Calculated properties

DFT-PBEsol run on indium monoantimonide, (110) facet, 6.9 Å film finished: VBM depth below vacuum = 4.60 eV [experimental value: ionisation energy 4.77 eV (single crystal, (110) face, 300 K, p-type, 5e14 cm-3, photoelectric emission)]
DFT-PBEsol run on wurtzite MgSe in P63mc, (11-20) surface, 10.5 Å film finished: VBM depth below vacuum = 6.27 eV
DFT-HSE06 run on Mo2S2SeTe, two-dimensional crystal (remark: doubtful) finished: VBM depth below vacuum = 5.26 eV
PBE+D3(BJ) run on SnGeSb4Se8, two-dimensional crystal (remark: doubtful) finished: VBM depth below vacuum = 5.42 eV
optB86b-vdW run on InSbSeTe2 in R3m, two-dimensional crystal, 2 layers (remark: doubtful) finished: VBM depth below vacuum = 5.43 eV
DFT-PBE run on BiSb3Se4Te2, two-dimensional crystal finished: VBM depth below vacuum = 5.59 eV
DFT-PBE run on ZrTiSn2S8, two-dimensional crystal finished: VBM depth below vacuum = 6.48 eV
SCAN run on Al3Sb2P in Cmc21, (110) facet, 12.5 Å film finished: VBM depth below vacuum = 5.36 eV